First-principles data

a single F-for-O substitution in a low-density model of amorphous InGaZnO4 at 5.24 g/cm³ (charge +1, as a fluoride ion, with F bonded to Ga at 1.86 Å, Ga at 1.95 Å) was studied in r2SCAN (remark: a learned potential made the glass), where its highest harmonic wavenumber of the defect's atoms, with the host held equals 502 cm-1 and its Bader charge of that F equals -0.78 e.
The reaction MoCl5 → MoCl4* + Cl* at a full inhibitor layer of benzenethiol (bound by PhSH → C6H5* + S* + ½ H2; 2.0 per nm²), less one molecule per cell, on Mo(110) (clean surface) (1.54 nm² cell, gas at 10 Pa) was studied in transition-state theory on r2SCAN+rVV10 (remark: not checked against measurements; from a constrained structure, not a true saddle; with estimated vibrations), where its Arrhenius activation energy of the reaction from the adsorbed state (400 °C) equals 0.02 eV, its log10 of the prefactor of the reaction from the adsorbed state in s⁻¹ (400 °C) equals 13.2, its log10 of the rate constant of the reaction from the adsorbed state in s⁻¹ (400 °C) equals 13.1 and its log10 of the forward rate per site in s⁻¹, ignoring the reverse reaction (400 °C) equals 4.1.